{"formula": "Ta4AuC2As", "sg": "P-6m2", "case": "Sb atom occupying an As lattice site (Sb_As), 1 in every 4 substituted", "xc": "rev-vdW-DF2", "remark": "doubtful: it includes the strain energy of another functional's geometry", "substitution energy E_sub [eV]": 1.63}